First-principles data

| Crystal | Space group | Case | Theory | Fe-57 chemical isomer shift [mm/s] |
|---|---|---|---|---|
| Sc35FeSb18P18 | P3m1 | element: Fe | r2SCAN, calibrated | 0.74 |
| WFe2 | P63/mmc | element: Fe | r2SCAN, calibrated | -0.18 |
| FeZn15Sn16Sb16As16 | P1 | element: Fe | r2SCAN+rVV10, calibrated | 0.32 |